First-principles data

r²SCAN run on low-density a-InGaZnO4 (ρ = 5.53 g/cm³), Ga atom (bonded to 4 O; 3.71 Å from the defect) at an O vacancy holding one H (charge +1; as H on metal; the missing O was bonded to 1 Ga and 2 Zn; nearest metals Ga at 1.7 Å, Zn at 1.8 Å, Zn at 2.4 Å, Zn at 3.3 Å and Zn at 3.4 Å) (remark: such values missed their lab check; a learned potential made the glass) finished: quadrupole coupling C_Q of ⁷¹Ga = 24.7 MHz, field-gradient asymmetry η = 0.26
RPBE//r²SCAN+rVV10 run on Si0.5Ge0.5(100)-(2×1), initially with one H on each dimer atom, in which 3.3 H per nm² have been swapped for Br, reaction H(surface) + HBr(g) → Br(surface) + H2(g), simulation cell with a 1.23 nm² cross-section parallel to the surface (remark: r2SCAN+rVV10 missed its lab check on metals; one random arrangement of the alloy) finished: mean reaction energy (from zero up to this coverage) = -0.70 eV, mean reaction energy (from 1.6 per nm² up to this coverage) = -0.69 eV
ωB97X-D3(BJ) run on gaseous GaMe(NHtBu)⁻, singlet, anion of: (tert-butylamido)(methyl)gallium finished: Hirshfeld charge on the Ga atom = -0.15 e, Hirshfeld charge on the methyl ligand = -0.39 e, Hirshfeld charge on the tert-butylamido ligand = -0.45 e
rev-vdW-DF2//r²SCAN+rVV10 run on GaN(10-10) clean surface, reaction Be (adatom) + Ga (top layer) → Be (top layer) + Ga (adatom) (an adatom's exchange into the top layer), cell cross-section 1.32 nm² parallel to the surface (remark: not checked against measurements) finished: activation barrier = 0.43 eV, reverse barrier = 2.59 eV
HSE06-D3(BJ)//r²SCAN+rVV10 run on ZrF4(s) (C2/c), etch reaction ZrF4(s) + 2 CH3OH(g) → ZrF2(OCH3)2(g) + 2 HF(g) (remark: only r2SCAN+rVV10 has a lab check's verdict) finished: overall reaction energy per atom removed = 3.02 eV
PBEsol (partly with r²SCAN force constants) + T-matrix and Boltzmann transport run on beta-Ga2O3 (C2/m), Zn on Ga's site, tetrahedral Ga site, charge -1, no free-carrier scattering, 1e20 defects/cm³, averaged over directions (remark: the same calculation in r2SCAN missed its lab check on dopants that give free carriers; the defect's scattering is probably a little low) finished: lattice thermal conductivity at 200 K = 26.3 W/(m K), lattice thermal conductivity at 400 K = 11.7 W/(m K), lattice thermal conductivity at 600 K = 7.65 W/(m K)
r²SCAN+rVV10//rev-vdW-DF2 run on dissociation of adsorbed IrF5 into adsorbed IrF4 and an adsorbed F atom on Si-terminated IrSi(011) (axes b < a < c) (remark: the same calculation in rev-vdW-DF2 missed its lab check) finished: activation barrier from the adsorbed reactant = 0.17 eV
ωB97M-V/SMD//B3LYP-D4 with 12 explicit outer waters run on [WO(O2)2(OH)2]²⁻ dissolved in water, pentagonal bipyramidal, singlet, ligand bound by 4 O; ligand, in any protonation state: peroxide finished: total intrinsic atomic orbital charge on the outer waters = -0.53 e
r²SCAN run on NiAl (Pm-3m), compression ∥ [100], all other σij = 0 (remark: past the first instability in r2SCAN) finished: shortest Ni-Ni distance (among the unstrained crystal's neighbours, at the highest stress) = 2 Å, longest Ni-Ni distance (among the unstrained crystal's neighbours, at the highest stress) = 3.22 Å, shortest Al-Al distance (among the unstrained crystal's neighbours, at the highest stress) = 2 Å, longest Al-Al distance (among the unstrained crystal's neighbours, at the highest stress) = 3.22 Å, shortest Ni-Al distance (among the unstrained crystal's neighbours, at the highest stress) = 2.49 Å, longest Ni-Al distance (among the unstrained crystal's neighbours, at the highest stress) = 2.49 Å
r²SCAN+rVV10 run on (Mg, Ta)-codoped w-AlN with Mg on 25% and Ta on 12.5% of cation sites, (0001) film, +1% biaxial strain, one Al30Mg12Ta6N48 SQS (remark: this method missed its lab check) finished: optical permittivity perpendicular to c = 4.77, optical permittivity along c = 5.12
r²SCAN run on alpha-Al2O3, N(O)-V(O) associate, charge state +3 (remark: such values missed their lab check) finished: initial-state O 1s binding-energy shift from the perfect crystal (one atom 2.0 Å from the defect's centre) = 2.67 eV, initial-state O 1s binding-energy shift from the perfect crystal (mean over 2 atoms 2.5 Å from the defect's centre) = 1.62 eV, initial-state O 1s binding-energy shift from the perfect crystal (one atom 2.7 Å from the defect's centre) = 1.41 eV, initial-state O 1s binding-energy shift from the perfect crystal (mean over 2 atoms 3.0 Å from the defect's centre) = 1.54 eV, initial-state O 1s binding-energy shift from the perfect crystal (mean over 4 atoms 3.5 Å from the defect's centre) = 1.34 eV
RPBE + defect scattering theory run on CuAl2 (I4/mcm), Ta(Al) defect (remark: not checked against measurements) finished: residual resistivity in the dilute limit (averaged over directions) = 12.6 μΩ cm per at.%
rev-vdW-DF2 run on formation of SiIN(C(CH3)(NCH(CH3)2))(CH(CH3)2) and atomic iodine from SiI2N(C(CH3)(NCH(CH3)2))(CH(CH3)2) on Ni-terminated δ-Ni2Si(100) (all species adsorbed, axes b < a < c) finished: Si-I distance in the transition state (breaking bond) = 3.55 Å, magnitude of the transition state's imaginary frequency (rigid slab) = 47 cm-1, net Bader charge on the adsorbate in the transition state = -0.15 e, zero-point correction to the forward barrier = -0.02 eV
binary-encounter-Bethe (BEB) theory on Hartree-Fock orbitals with an ωB97M-V threshold run on gaseous CoCl, name: cobalt monochloride (remark: not checked against measurements; its ionization threshold is unsure; Hartree-Fock's electronic state may differ from DFT's) finished: electron-impact ionization rate coefficient (Maxwellian electrons, kT = 2 eV) = 3e-16 m³/s, electron-impact ionization rate coefficient (Maxwellian electrons, kT = 3 eV) = 2.1e-15 m³/s, electron-impact ionization rate coefficient (Maxwellian electrons, kT = 5 eV) = 1.2e-14 m³/s, electron-impact ionization rate coefficient (Maxwellian electrons, kT = 10 eV) = 5.3e-14 m³/s
PBE0-D3(BJ)//ωB97X-D3(BJ) run on gas-phase dissociative ionization e⁻ + AlH2(NEtMe2) → AlH2⁺ + NEtMe2 + 2 e⁻ (remark: not checked against measurements) finished: thermochemical threshold energy at 0 K = 8.41 eV
r²SCAN+rVV10 run on Si-terminated bare CoSi2(111) surface (outermost trilayer Si-Co-Si), C atom (bonded to 3 C and Pt) of intact adsorbed Pt(MeCp)Me3, adsorbate coverage of 0.91 per nm² finished: shortest bond length C-C = 1.40 Å, longest bond length C-C = 1.49 Å, bond length C-Pt = 2.36 Å, height above the adsorbate-free surface's top heavy atom = 3.1 Å
transition-state theory on rev-vdW-DF2//r²SCAN+rVV10 run on amorphous SiO2 with 4.1 OH per nm², reaction O-H* + Ru(tmm)(CO)3 → O-Ru(CO)3(tmm·H)* (Ru(tmm)(CO)3 = tricarbonyl(trimethylenemethane)ruthenium) at a full inhibitor layer of pivalic acid (bound by tBuCOOH + OH* → C5H9O2* + H2O; 2.8 per nm²), less one molecule per cell,, 1.45 nm² cell, gas at 10 Pa (remark: not checked against measurements; an unconfirmed saddle; one patch of a glass that a learned potential made; the slab has a lower form; with estimated vibrations) finished: Arrhenius activation energy of the reaction from the adsorbed state (250 °C) = 1.53 eV, log10 of the rate constant of the reaction from the adsorbed state in s⁻¹ (250 °C) = -1.9, log10 of the reverse rate constant in s⁻¹ (250 °C) = 1.9, log10 of the forward rate per site in s⁻¹, ignoring the reverse reaction (250 °C) = -10.2
HSE06 run on a Si dangling bond (backed by two Ge and one O) near the interface of HfO2/SiO2 on Si0.75Ge0.25(001) strained to Si, 0.4 Å into the Si0.75Ge0.25 from interface 4, the lower (001) face of Si0.75Ge0.25 against SiO2, total charge 0, reaction: among the atoms of Si-Cl + H2O, a step that breaks Si-Cl and forms Si-O, Hf-Cl and Cl-H (remark: one path at one site in one model; the reactants have a lower arrangement; not checked against measurements) finished: reaction energy (final less initial state) = -1.05 eV
RPBE on rescaled r²SCAN geometries run on MoP (P-6m2), freestanding 3.02-nm-thick (0001)-oriented thin film, 19-atomic-layer slab, P termination on both surfaces, 300 K, current ∥ [11-20] (remark: not checked against measurements) finished: ballistic conductance per width = 21.4 G₀/nm, ballistic conductance per cross-sectional area = 0.546 ×10¹⁵ S/m², ratio to the bulk's ballistic conductance per area = 0.903, ratio to the bulk's conductivity (at the same constant relaxation time) = 0.685
rev-vdW-DF2 run on CH3CH2CH2CH_ads on cobalt (0001) finished: shortest bond from adsorbate C to surface Co = 1.95 Å, shortest bond from adsorbate H to surface Co = 1.66 Å, C-H bond length within the adsorbate = 1.20 Å, longest C-C bond length within the adsorbate = 1.54 Å
HSE06 on r²SCAN geometries run on amorphous InGaO_x (In/Ga = 1/2), O atom (neighbours Ga at 1.86 Å (which has 4 O), In at 2.07 Å (4 O), In at 2.08 Å (5 O); 1.92 Å from the defect) at an O vacancy (charge +1; the missing O was bonded to 4 In; nearest metals In at 2.2 Å, In at 2.3 Å, In at 2.3 Å, Ga at 3.3 Å and Ga at 3.6 Å) (remark: not checked against measurements; a learned potential made the glass; it may ionize in a larger cell; this form is never the stable one in HSE06) finished: isotropic ¹⁷O hyperfine coupling = -115 MHz, principal ¹⁷O hyperfine value (smallest in size) = -107 MHz, principal ¹⁷O hyperfine value (middle in size) = -108 MHz, principal ¹⁷O hyperfine value (largest in size) = -132 MHz
r²SCAN+rVV10 run on parallel vdW bilayer with the lower MoS2 layer on AbA sites and the upper WS2 layer on BcB sites, stacking listed bottom to top, anions in uppercase, strained to a common in-plane lattice constant, symmetric dual-gate doping, electronic temperature 300 K, fixed atomic positions (remark: not checked against measurements) finished: share of the carriers on layer 1 from the bottom with 3×10¹³ holes per cm² = 0.40, share of the carriers on layer 2 from the bottom with 3×10¹³ holes per cm² = 0.60, share of the carriers on layer 1 from the bottom with 1×10¹³ holes per cm² = 0.38, share of the carriers on layer 2 from the bottom with 1×10¹³ holes per cm² = 0.62, share of the carriers on layer 1 from the bottom with 0.3×10¹³ holes per cm² = 0.37, share of the carriers on layer 2 from the bottom with 0.3×10¹³ holes per cm² = 0.63
r²SCAN+rVV10 run on (Ge, Ti) co-doped monoclinic Hf0.5Zr0.5O2 (P21/c) with 3.12% Ge and 3.12% Ti on the cation sites, unstressed, disorder represented by a single Hf15Zr15GeTiO64 quasirandom cell (remark: not checked against measurements) finished: Hill bulk modulus = 185 GPa, Hill shear modulus = 91 GPa
PBEsol run on hcp Ru(0001) / 2 atomic planes of bcc Mo(110) / hcp Ru(0001) junction, stacking sequence from the bottom, 15:14:15 surface-cell match, coherency strain at most 1.8%, relative azimuthal rotation of close-packed rows between neighbours 11° then 11° (remark: the same calculation in r2SCAN missed its lab check; an idealized interface) finished: work of adhesion (between the Mo and the upper Ru) = 5.22 J/m²
CCSD(T)//ωB97X-D3(BJ) run on gas-phase dissociative electron attachment e⁻ + BaMe2 → BaMe⁻ + CH3 (remark: not checked against measurements) finished: thermochemical threshold energy at 0 K = 1.13 eV
ωB97M-V//ωB97X-D3(BJ) run on gas-phase dissociation InMe3(SMe2)⁻ (in loosely held pieces) → InMe2(SMe2)⁻ (as loosely held pieces) + CH3 (remark: not checked against measurements; the ion is at best metastable; a dipole-bound anion wouldn't show in this basis) finished: dissociation energy at 0 K = 1.71 eV
r²SCAN run on amorphous In-Ga-Zn oxide (In:Ga:Zn = 1:3:6), Zn atom (neighbours O at 1.91, 1.93 and 1.98 Å; nearest metal Zn at 2.87 Å; 3.93 Å from the defect) at an O vacancy holding one H (charge 0; as H on metal; the missing O was bonded to 1 Ga and 3 Zn; nearest metals Zn at 1.8 Å, Ga at 1.9 Å, Zn at 2.2 Å, Zn at 2.7 Å and Zn at 3.5 Å) (remark: not checked against measurements; a learned potential made the glass; it may ionize in a larger cell; the isotropic part lacks core polarization; this form is never the stable one in HSE06) finished: isotropic ⁶⁷Zn hyperfine coupling = 67.9 MHz, principal ⁶⁷Zn hyperfine value (smallest in size) = 62.8 MHz, principal ⁶⁷Zn hyperfine value (middle in size) = 65.1 MHz, principal ⁶⁷Zn hyperfine value (largest in size) = 75.9 MHz
HSE06 on r²SCAN geometries run on amorphous GaZnO_x (Ga/Zn = 1/1), Ga atom (with a share of the trapped electrons; neighbours O at 1.87, 1.94 and 2.11 Å; nearest metal Zn at 2.39 Å; 1.45 Å from the defect) at an O vacancy (charge 0; the missing O was bonded to 1 Ga and 2 Zn; nearest metals Ga at 1.4 Å, Zn at 1.6 Å, Zn at 2.2 Å, Ga at 3.1 Å and Ga at 3.5 Å) (remark: such values missed their lab check; a learned potential made the glass) finished: quadrupole coupling C_Q of ⁷¹Ga = -39.3 MHz, field-gradient asymmetry η = 0.83
B2GP-PLYP-D3(BJ)//ωB97X-D3(BJ) run on gaseous Ni(CO)3(SMe2), name: tricarbonyl(dimethyl sulfide)nickel (remark: not checked against measurements; the double hybrid and the other functionals disagree) finished: vertical ionization energy = 9.52 eV, adiabatic ionization energy = 9.19 eV
transition-state theory on ωB97M-V//r²SCAN+rVV10 run on amorphous Si3N4 with 4.3 NH2 and 4.3 NH per nm², reaction N-H* + Ti(NMe2)4 → N-Ti(NMe2)3* + HNMe2 (Ti(NMe2)4 = tetrakis(dimethylamido)titanium) at a full inhibitor layer of acetic acid (bound by AcOH + NH2* → C2H3O2* + NH3; 4.3 per nm²), 1.16 nm² cell, gas at 10 Pa (remark: not checked against measurements; its edge-sharing tetrahedra may be unusually reactive; one patch of a glass that a learned potential made; the slab has a lower form; with estimated vibrations) finished: Arrhenius activation energy of the reaction from the adsorbed state (250 °C) = 1.59 eV, log10 of the rate constant of the reaction from the adsorbed state in s⁻¹ (250 °C) = -5.1, log10 of the reverse rate constant in s⁻¹ (250 °C) = 9.4, log10 of the reaction probability per collision (250 °C) = -15.5
ωB97M-V/SMD//B3LYP-D4 with no outer waters run on [Y(H3SiO4)(H2O)7]²⁺(aq), dodecahedral, singlet, ligand bound by 1 O, protonated at O ×3; ligand, in any protonation state: silicate finished: HOMO energy = -10.938 eV, LUMO energy (may be a diffuse state) = 0.301 eV, continuum solvation energy = -891.0 kJ/mol, dipole moment (about the center of mass) = 12.92 D
harmonic transition-state theory on optB88-vdW//rev-vdW-DF2 run on SiHF3(ads) → SiF3(ads) + H(ads) on the Ir(111) surface (remark: the same calculation in rev-vdW-DF2 missed its lab check on barriers; the path may rise further; it probably has a faster way to split; only an estimate, as no saddle converged) finished: log10 of the forward rate constant in s⁻¹ (200 °C) = 12.1, log10 of the forward rate constant in s⁻¹ (300 °C) = 12.1, log10 of the forward rate constant in s⁻¹ (400 °C) = 12.2, log10 of the backward rate constant in s⁻¹ (300 °C, per site at unit coverages) = 0.3, log10 of the reaction probability per collision from the gas (300 °C) = -0.7